Computed values

- RuW2NbC4 in Cmm2: PET-OMat-S (machine-learned potential) incompressibility 332 GPa
- Pb3Rh5 in Cmmm: PET-OMat-S (machine-learned potential) incompressibility 137 GPa
- GdGeO in C2/m: PBEsol incompressibility 101 GPa
- Zn5Se2Te3 in I-4m2: Stillinger-Weber (force field) incompressibility 70 GPa
- LiRbS in P4/nmm: PET-OMAD-S (machine-learned potential) incompressibility 26 GPa
- Al2InScO6 in P-3m1: SevenNet-l3i5 (machine-learned potential) incompressibility 186 GPa
- Ta2HfS4Se2 in P-3m1: rVV10 incompressibility 43 GPa
- Ti2TaCN2 in Cm: PET-OMat-S (machine-learned potential) incompressibility 254 GPa
- AgScBaTeSe2 in Cmc21: PBEsol incompressibility 48 GPa
- antiperovskite InLa3N: r2SCAN incompressibility 70 GPa
- VZrHf2N4 in P-6m2: PBEsol incompressibility 278 GPa
- Al4GaP3As2 in R3m: MACE-MPA-0 (machine-learned potential) incompressibility 87 GPa
- InGa5P3As3 in P3m1: PET-OMat-S (machine-learned potential) incompressibility 63 GPa
- PdRh3Ca2 in R-3m: HSE06 incompressibility 126 GPa
- GaMn2B6 in R-3m: HSE06 incompressibility 169 GPa
- WAuSe4 in P2/m: SevenNet-0 (machine-learned potential) (remark: doubtful: it relaxed to a cell whose proportions differ from the given one's by over 8%) incompressibility 23 GPa
- AlGa2In2Sb5 in Imm2: PBEsol incompressibility 48 GPa
- Pb2Cd2S3Te in Cm: LDA (remark: doubtful: it relaxed to a cell whose proportions differ from the given one's by over 8%) incompressibility 59 GPa
- AgYTe2 in P212121: PET-OMat-S (machine-learned potential) incompressibility 38 GPa
- Zn4Hg2TeSSe4 in C2: Stillinger-Weber (force field) incompressibility 64 GPa
- VTi5C3N3 in P3m1: PET-MAD-S 1.6 (machine-learned potential) incompressibility 269 GPa
- Ag4Rb2Fr2TeSe3 in Cm: PET-MAD-S 1.6+D3(BJ) (machine-learned potential) incompressibility 28 GPa
- Sr2ZnSbBi in Cmc21: PBEsol incompressibility 33 GPa
- SnCuHf in F-43m: LDA incompressibility 138 GPa